DFT results

formula	space group	system	theory	remark	result
C4CaY	Cmmm	uniaxial [001] strain of +3%	DFT (r2SCAN)	-	lowest optical-branch frequency at the BZ center (negative for an imaginary mode) 97.84 cm^-1
TiVNb6	P4/mmm	-	DFT (PBEsol)	-	lowest optical-branch frequency at the BZ center (negative for an imaginary mode) 103.8 cm^-1
Al2Cu2Nb2NiRh	P-4m2	-	PET-OMat-S (machine-learned potential)	-	lowest optical-branch frequency at the BZ center (negative for an imaginary mode) 52.80 cm^-1
BaCaCu2P2	P-3m1	-	DFT (PBEsol)	-	lowest optical-branch frequency at the BZ center (negative for an imaginary mode) 91.78 cm^-1
Al2IrPt2	P-3m1	-	hybrid DFT (HSE06)	-	lowest optical-branch frequency at the BZ center (negative for an imaginary mode) 125.1 cm^-1
Sn7C3	Imm2	-	DFT (PBEsol)	-	lowest optical-branch frequency at the BZ center (negative for an imaginary mode) 18.15 cm^-1
As5In6Sb	P3m1	-	DFT (PBEsol)	-	lowest optical-branch frequency at the BZ center (negative for an imaginary mode) 24.53 cm^-1; average κL at room temperature 10.01 W/m·K; κL perpendicular to c at room temperature 10.85 W/m·K; isotopically pure lattice thermal conductivity κ_pure at room temperature, averaged over x, y and z 10.02 W/m·K
BaTi2N3	Immm	-	MACE-MPA-0 (machine-learned potential)	-	lowest optical-branch frequency at the BZ center (negative for an imaginary mode) 103.0 cm^-1
InNY3	Pm-3m	biaxially strained by +2.25% in the (001) plane, cell otherwise fixed	DFT (PBEsol)	-	lowest optical-branch frequency at the BZ center (negative for an imaginary mode) 102.8 cm^-1; phonon resistivity ρph perpendicular to c at room temperature 25.52 μΩ cm; phonon-limited electrical resistivity ρc at room temperature 25.91 μΩ cm; electron-phonon interaction constant lambda 0.206; electronic MFP λe (T = 300 K) 9.773 nm
MgRh5	R32	biaxially strained by +2.4% in the (0001) plane, cell otherwise fixed	DFT (r2SCAN)	-	lowest optical-branch frequency at the BZ center (negative for an imaginary mode) 70.53 cm^-1
ScTa5	P-62m	-	DFT (r2SCAN)	-	lowest optical-branch frequency at the BZ center (negative for an imaginary mode) -32.01 cm^-1
NiTiZr	I4mm	-	DFT (PBEsol)	-	lowest optical-branch frequency at the BZ center (negative for an imaginary mode) 141.6 cm^-1
CoRhTiZn	F-43m	external pressure of 20 GPa	DFT (PBEsol)	-	lowest optical-branch frequency at the BZ center (negative for an imaginary mode) 253.3 cm^-1
L12 FePt3	Pm-3m	-	DFT (r2SCAN)	not the ground state	lowest optical-branch frequency at the BZ center (negative for an imaginary mode) 105.5 cm^-1
AuPdTi	I4mm	-	MACE-MPA-0 (machine-learned potential)	-	lowest optical-branch frequency at the BZ center (negative for an imaginary mode) 120.7 cm^-1
LaLuY2O6	Pm	-	DFT (r2SCAN)	-	lowest optical-branch frequency at the BZ center (negative for an imaginary mode) 81.62 cm^-1; average high-frequency dielectric constant 4.242; orientationally averaged refractive index in the long-wavelength limit 2.060